Calculated properties

6H-BaFeO3 (space group P63/mmc), neutral Fe vacancy (site 1 of 2), 30-atom cell, from the pure elements; r2SCAN+rVV10; formation energy: 5.04 eV
aluminum tin oxide (Al2SnO5) (space group Cmcm), neutral Al vacancy (V_Al), cell size N_atoms = 48; r2SCAN+rVV10 (remark: doubtful); net spin moment of the cell: 3 μB; largest spin moment on one atom: 0.733 μB
FeSb2Se4 (space group P-1); PBEsol (remark: not the ground state); density of states within about 0.4 eV of the Fermi level: 0.684 states/eV per atom; spin polarisation near the Fermi level: -46.28 %; largest spin moment on one atom: 3.128 μB
Ti-Rh-Cu compound TiRhCu2 (space group P4/mmm); PBEsol; density of states within about 0.4 eV of the Fermi level: 0.894 states/eV per atom
CaPd6Bi (space group P4/mmm), Sr substituting for Ca, 1 in 4; LDA (remark: doubtful: it includes the strain energy of another functional's geometry); substitution energy: 0.81 eV
SnGe3Si10 (space group R3m), In replacing Si (In_Si) (site 7 of 10), 1-in-30 replacement; GFN1-xTB (tight binding); density of states within about 0.4 eV of the Fermi level: 0.180 states/eV per atom
ordered SrGa0.5Al3.5 (space group P-4m2), Sn replacing Ga (Sn_Ga), 1-in-4 replacement; BEEF-vdW; density of states within about 0.4 eV of the Fermi level: 0.274 states/eV per atom
aluminum titanium carbide (Al4Ti3C6) (space group R-3m), Hf replacing Ti (Hf_Ti) (site 2 of 2), 1-in-12 replacement; r²SCAN; substitution energy: -0.33 eV
Cd2Sn2P3Sb (space group C2); HSE06; theoretical widest gap near the Fermi level: 0.788 eV; theoretical gap between filled and empty levels: 0.788 eV
Mg4Sn3 (space group Immm), (100) surface, 4.9 Å film; PBEsol; density of states within about 0.2 eV of the Fermi level: 0.525 states/eV per atom
V-W-Fe compound VWFe2 (space group P4/mmm); PET-OMat-S (machine-learned potential); shear modulus (Hill average): 107.3 GPa; Young's modulus (Hill average): 281.0 GPa; elastic constant C11: 439.6 GPa; elastic constant C12: 116.8 GPa; elastic constant C13: 178.9 GPa; elastic constant C33: 383.1 GPa
GaAlSb2 (space group R3m), neutral Cu interstitial, 32-atom cell, from the pure elements; PET-OMat-S (machine-learned potential); formation energy: 1.09 eV
Hf5MnFe4 (space group P4/mmm); r²SCAN (remark: doubtful); largest spin moment on one atom: 0.992 μB
La2SbSe (space group P4/mmm), neutral La vacancy (next to 4 Sb and 2 Se), 32-atom cell; r²SCAN; mean outward shift of the defect site's first shell of neighbours: -0.007 Å; largest shift of a host atom: 0.098 Å
Sc-Nb-Pd compound ScNbPd6 (space group P4/mmm), Ni replacing Pd (Ni_Pd) (next to 4 Nb and 8 Pd), 1-in-24 replacement; PBEsol; substitution energy: 0.34 eV
GaAl3BAs5 (space group R3m), Zn replacing Ga (Zn_Ga), 1-in-4 replacement; HSE06 (remark: doubtful); net spin moment of the cell: 0.000 μB; largest spin moment on one atom: 0.000 μB
CrMoF6 (space group R-3); r²SCAN; largest spin moment on one atom: 2.631 μB
Sr2GeNAs (space group P21/m); HSE06; theoretical band gap: 0.58 eV
NbIr (space group P4/mmm), Gd substituting for Nb, 1 in 16; r²SCAN; density of states within about 0.4 eV of the Fermi level: 0.773 states/eV per atom; spin polarisation near the Fermi level: 0.00 %; net spin moment of the cell: 7.22 μB; largest spin moment on one atom: 7.059 μB
Ba2Au3Zn4Sn (space group C222); rMS-RPBEl; density of states within about 0.4 eV of the Fermi level: 0.489 states/eV per atom
ordered MoSe1.25Te0.75 (space group Pm), S replacing Te (S_Te) (site 2 of 3), 1-in-6 replacement; r2SCAN+D3(BJ); lattice constant a: 5.816 Å; lattice constant b: 3.362 Å; lattice constant c: 13.47 Å; mean distance from the doped site to its 3 nearest neighbours: 2.410 Å; change in volume per atom: -1.967 %
potassium silver antimonide (K3Ag3Sb2) (space group R-3m), neutral Sb vacancy (V_Sb), vs. pure elements, 32 atoms/cell; HSE06 (remark: doubtful: it includes the strain energy of another functional's geometry); formation energy: 2.70 eV
tungsten dichloride dioxide (WO2Cl2) (space group Cc), freestanding sheet, 2-layer; r²SCAN; electron effective mass: 0.52 m_e
calcium scandium palladium germanide (Ca2ScPd4Ge3) (space group P-4m2), Sb replacing Ge (Sb_Ge) (8-fold site), with 16.7% antimony; PBEsol; density of states within about 0.4 eV of the Fermi level: 0.547 states/eV per atom